## TiO₄Se (P2₁/c, monoclinic), window: 700 1400
r²SCAN+rVV10 results
position of the strongest Raman peak between 700 and 1400 cm⁻¹: 851 cm⁻¹
differential Raman cross-section per unit volume of the most intense peak between 700 and 1400 cm⁻¹: 117.3 10⁻⁹ per cm and steradian
total Raman efficiency S_tot in the 700–1400 cm⁻¹ window without LO lines: 147.3 10⁻⁹ per cm and steradian
fraction of the full spectrum's integrated Raman intensity due to the strongest line from 700 to 1400 cm⁻¹: 2 %
frequency of the highest optical mode at q = 0 neglecting LO–TO splitting: 896 cm⁻¹

## NH4B9N9(BF3)(B2F7) (P1), window: 700 1400
DFT-r2SCAN results
position of the strongest Raman peak between 700 and 1400 cm⁻¹: 1371 cm⁻¹
differential Raman cross-section per unit volume of the most intense peak between 700 and 1400 cm⁻¹: 49.2 10⁻⁹ per cm and steradian
total Raman efficiency S_tot in the 700–1400 cm⁻¹ window without LO lines: 109.5 10⁻⁹ per cm and steradian
fraction of the full spectrum's integrated Raman intensity due to the strongest line from 700 to 1400 cm⁻¹: 30 %
frequency of the highest optical mode at q = 0 neglecting LO–TO splitting: 3498 cm⁻¹